DFT results

We ran DFT (PBE) on a neutral aluminum antisite on the copper site (Al_Cu) (next to 7 Al and 5 Cu) in monoclinic Al4 Cu3 [#12] (cell size N_atoms = 35) and found that its average outward displacement of the defect's nearest neighbors is 0.035 Å and its maximum host-atom displacement is 0.172 Å. We ran MACE-MPA-0 (machine-learned potential) on rhombohedral ordered AlAs0.5Sb0.5 [#160] and found that its volume per atom is 26.4 Å^3/atom.